1. Ni$_5$GeP$_2$ (Immm, No. 71): r²SCAN formation energy -0.39 eV/atom
2. KCdGeAs2 (P-1): r²SCAN+rVV10 formation energy -0.39 eV/atom
3. Sc13Mg3 (Amm2): r²SCAN formation energy 0.02 eV/atom
4. La$_{10}$Bi$_3$Sb$_3$ (lanthanum bismuth antimonide) (P-62m, No. 189): r²SCAN+rVV10 formation energy -1.10 eV/atom